ordered Rb₁.₅Li₀.₅PaS₃ (#12)
functional: r2SCAN+rVV10
net magnetization: 0.00 Bohr magnetons per atom